Computed values

ωB97X-D3(BJ) run on transition state for gas-phase ligand exchange between BBr3 and AlI3 to give BBr2I and AlBrI2, singlet path, step 2 of 2 finished: Al–Br distance (bond formed in the reaction) = 2.30 Å, Al-Br Mayer bond order (bond formed by the reaction) = 0.98
ωB97X-D3(BJ) run on gas-phase reaction Al(N(CH3)2)3 + HBr → Al(N(CH3)2)2Br + HN(CH3)2 finished: interatomic distance R(Al-Br) of the newly created bond in the first product = 2.26 Å, Mayer bond index for the Al-Br bond formed in the first product = 1.12, Hirshfeld atomic charge of aluminum in product 1 = 0.54 e, H-N bond length in the second product (bond formed by the reaction) = 1.01 Å, H–N Mayer bond order in the second product (new bond) = 0.98